Computed values

ordered In0.2Ga0.8P [R3m]
functional: PBEsol
cell volume per atom: 21.1 Å^3/atom

MoTa2AsP2 [Amm2]
functional: r2SCAN
cell volume per atom: 15.9 Å^3/atom

ThCr2Si2-type Ru2BaAs2
functional: PBEsol
cell volume per atom: 20.7 Å^3/atom

Ni3Si [P63/mmc]
functional: r2SCAN
cell volume per atom: 10.4 Å^3/atom

Fe2Gd [F-43m]
functional: MACE-MPA-0 (machine-learned potential)
cell volume per atom: 16.3 Å^3/atom

ordered Ba0.5Ca0.5AgAs0.25P0.75 [Cm]
functional: HISS+SOC
cell volume per atom: 23.7 Å^3/atom

MgZrAuAg [F-43m]
functional: HSE06
cell volume per atom: 18.8 Å^3/atom

CuSc2Mg2 [I4/mmm]
functional: r2SCAN
cell volume per atom: 20.7 Å^3/atom